Computed values

rubidium lithium fluoride RbLi2F3 (space group I4/mmm), neutral Li-site vacancy, periodic cell with 30 atoms
functional: r2SCAN
M_tot per cell: 1 μB
maximum local spin moment: 0.123 μB

awaruite (Ni3Fe), Pt replacing Ni, 1 out of 24
functional: r2SCAN
ΔE_sub: -0.29 eV

V4AuAlC2 (space group P-6m2), neutral Al vacancy, 32-atom cell
functional: PBEsol
mean density of states in a window of roughly ±0.4 eV centred on EF: 0.612 states/eV per atom

indium gallium aluminum antimonide InGa6AlSb8 (space group P1)
functional: HSE06
calculated largest energy gap near the Fermi level: 0.684 eV
calculated HOMO-LUMO energy gap ΔEHL: 0.684 eV

Sc-In-Al compound ScInAl (space group P-6m2), (11-20) face, slab thickness = 11.6 Å
functional: r2SCAN+D3(BJ)
surface formation energy: 1.17 J/m2

MnIr4Ga3 (space group I4/mmm), Mg substituting for Mn, 1 in 4
functional: r2SCAN
cell length a: 4.279 Å
c-axis lattice parameter: 12.12 Å
mean dopant-site bond length (CN = 8): 2.654 Å
change in cell volume per atom: 0.083 %

scandium palladium germanide Sc2Pd2Ge3 (space group P2_1/m), neutral H in an interstitial position, periodic cell with 28 atoms
functional: HSE06
mean density of states in a window of roughly ±0.4 eV centred on EF: 0.344 states/eV per atom

Ba-Ca-Mg compound BaCaMg (space group C2/m), Zr replacing Ca, 1 out of 12
functional: HSE06
ΔE_sub: 1.87 eV